Computed values

isotropic Eliashberg theory in PBEsol run on antiperovskite Ni3InN finished: isotropic Migdal–Eliashberg critical temperature = 0.0 K
hybrid DFT (HSE06) run on LiHCl2 (Pmn21) finished: enthalpy of formation = -1.2 eV atom⁻¹